Computed values

Q: What does rev-vdW-DF2 give for the reaction H2O* → OH* + H* on Mo(321) (remark: this method missed its lab check)?
A: The intrinsic activation energy of the surface step, from the adsorbed reactant is 0.36 eV and the transition-state level on the energy profile, with the gas-phase reactant as zero is -0.49 eV.

Q: What does r2SCAN+rVV10//rev-vdW-DF2 give for AlH2(N(CH3)3)* decomposition to AlH2* and N(CH3)3* over Ru(0001) (remark: the same calculation in rev-vdW-DF2 missed its lab check)?
A: The intrinsic activation energy of the surface step, from the adsorbed reactant is 1.54 eV.

Task: estimate the r2SCAN+rVV10//rev-vdW-DF2 result for NHN* dissociation to N2* + H* at the (111) surface of rhodium (remark: the same calculation in rev-vdW-DF2 missed its lab check; the saddle is mainly another motion than the bond's breaking; the slab's lower magnetic state isn't used).
Answer: intrinsic activation energy of the surface step, from the adsorbed reactant 0.78 eV